DFT results

At the PBEsol level, Al on Ta's site next to a vacancy of Ta in Ta (Im-3m) (in the lowest form on its migration path) (remark: a rival form or path lies close; this method missed its lab check) shows a relaxation volume of -10.3 Å³. According to HISS, amorphous indium gallium zinc oxide (In:Ga:Zn = 5:1:3 in atomic ratio) with interstitial oxygen (at a site where it rests at charge 0 as a peroxide ion, with O bonded to Zn at 2.02 Å, Zn at 2.03 Å, In at 2.40 Å, and O bonded to In at 2.13 Å, In at 2.14 Å, Fermi level at the conduction band minimum, against ½O2) (remark: a learned potential made the glass; not checked against measurements, and a related check on crystals missed; one site in one model; includes a lasting rearrangement of the glass) has a formation energy (charge -2) of -1.63 eV.